Within PBEsol on HSE06 geometries, a calcium–hafnium defect pair (Ca$_{\mathrm{Al}}$–Hf$_{\mathrm{Al}}$) in α-aluminum oxide (charge -1, spin 1/2, about C3 symmetry, nucleus: O with 4 Al at 1.86 to 1.98 Å, 3.41 Å from the atom with the most spin, mean of 3 alike) is found to have an isotropic hyperfine parameter a for ¹⁷O of -17.1 MHz, an anisotropic ¹⁷O hyperfine coupling constant b (A∥ = a + 2b) of -0.82 MHz, an eQV_zz/h at the ¹⁷O nucleus of 2.10 MHz and a spin density integrated over the atom's Voronoi cell of 0.019 electrons.